1. a-InGaZnO4 (low density, 5.53 g/cc), Ga atom (bonded to 4 O; 3.53 Å from the defect) at an O vacancy holding one H (charge +1; as H on metal; the missing O was bonded to 1 In and 2 Ga; nearest metals Ga at 1.7 Å, In at 2.2 Å, Ga at 2.5 Å, Zn at 3.0 Å and Ga at 3.5 Å): HSE06 on r2SCAN geometries (remark: such values missed their lab check; a learned potential made the glass) ⁷¹Ga quadrupole coupling constant (C_Q) 12.7 MHz